Simulation summary

[DFT (r2SCAN)] CaRhSi in P4/nmm, tetragonal: shortest Rh–Si bond length = 2.42 angstrom, shortest Ca–Rh bond length = 3.08 angstrom
[DFT (r2SCAN)] Sr2Am(PO4)2 in R-3m, rhombohedral: m_n* parallel to the (001) plane = 0.40 m₀, electron effective mass m_e* along the c direction = 0.56 m₀
[DFT (r2SCAN)] ZnIn2Ga2 in R-3m, rhombohedral: magnitude of e²qQ/h at the Ga site = 17.9 MHz, Ga NQR frequency ν_NQR (highest line) = 8.94 MHz
[r2SCAN+rVV10] C12H14O2 in P-1: shortest C–H bond length = 1.08 angstrom, shortest C–O bond length = 1.23 angstrom, minimum C–C interatomic distance = 1.35 angstrom